First-principles data

formula	case	method	remark	charge-state transition level (3+/1+) referenced to the VBM [eV]	shift per unit pressure of the (+3/+1) defect level measured from the valence band edge, ET − EV [meV/GPa]	pressure coefficient of EC − ε(+3/+1) [meV/GPa]
monoclinic hafnium(IV) oxide	oxygen-site bromine, in its lowest form at each charge	HSE06 hybrid DFT	not checked against measurements	0.92	-16	17